Task: estimate the HSE06 result for H at an interstitial site paired with a F-on-O substitution (H_i–F_O) in theta-aluminum oxide (charge -1, spin 1/2, on the O site with 3 Al at a mean 1.83 Å, about C1 symmetry, nucleus: Al with 6 O at 1.79 to 2.03 Å, 3.24 Å from the atom with the most spin) (remark: this charge is never the stable one; the isotropic part lacks core polarization).
Answer: ²⁷Al isotropic hyperfine coupling constant 71.4 MHz and b(²⁷Al) = (A∥ − A_iso)/2 2.65 MHz